Computed values

Formula, Space group, System, Theory, Remark, Calculated band gap [eV], lab value
CdPdF6, "R-3, no. 148", -, TASK, -, 2.38, -
chalcopyrite AlCuS2, -, +3% biaxial strain in the (110) plane, GLLB-SC, -, 3.57, "unstrained AlCuS2 (chalcopyrite, I-42d): band gap = 3.5 eV (direct)"
FeB, "Cmcm, no. 63", +2.25% shear strain between [100] and [001], HSE, doubtful: the cell isn't fully relaxed, 0.00, "unstrained FeB (Pnma): band gap = 0 eV (a metal, no gap)"
CuBaP, "P-6m2, no. 187", -, HSE, -, 0.61, -
VRuHfN3, "Imm2, no. 44", -, GGA-PBEsol, -, 0.00, -
V2CuO6, "P-1, no. 2", "+1% uniaxial strain along [001], other dimensions held", r2SCAN+rVV10, -, 1.49, -
AgTi2ZrN, "P4/mmm, no. 123", +2% uniaxial strain along [110], HSE, -, 0.00, -
CsGeO6I, "P312, no. 149", -, PBE0+SOC, -, 5.44, -
Cr4SeS7, Cm, -, HSE, "doubtful: a missing or small moment may come from starting with too little spin, or none", 0.73, -
Ga3InAsSb3, "R3m, no. 160", -1.5% biaxial strain in the (0001) plane, MVS, doubtful: so small a gap may close between the k-points, 0.10, -
SnTi2Ba3O9, "P-3m1, no. 164", -, HSE, -, 4.04, -
PbSrBr4, "P2/m, no. 10", -, M06-HF, -, 9.12, -
In2SrO4, "P2_1/m, no. 11", -, r2SCAN0, -, 4.73, "In2SrO4 (tunnel structure, Pnma): band gap = 3.6 eV"
In2Zn2O5, "R3m, no. 160", -, HSE, -, 2.47, In2Zn2O5 (phase not stated): band gap = 2.9 eV (3.6e+20 carriers per cm³)
Hg2Mg2Se3Te, "R3m, no. 160", -1% biaxial strain in the (11-20) plane, HSE, -, 0.80, -
Nb2V2CN3, "P4mm, no. 99", on the lattice of Ti2Nb2CN3, HSEsol, -, 0.00, -
TiS2, "C2/m, no. 12", -, HSE, -, 0.76, "TiS2 (CdI2 type, P-3m1): band gap = 0.3 eV (single crystal)"
CsCN, "Pmmn, no. 59", -, HSE, -, 6.47, -
cubic InN, -, -, PBE0, -, 1.09, "band gap = 0.61 eV (zincblende, direct)"
CoLaGe, "P4/nmm, no. 129", -, HSE, -, 0.00, -
KInTe2, I-4m2, -, GGA-PBEsol, -, 0.50, -
SnPtPdSc, "F-43m, no. 216", -, HSE12s+SOC, -, 0.00, -
RuLaBa2O6, "R-3, no. 148", -0.75% biaxial strain in the (0001) plane, GW (G₀W₀@r2SCAN), not the ground state, 1.87, -
MgCa2S3, "Immm, no. 71", -, r2SCANh, -, 3.64, -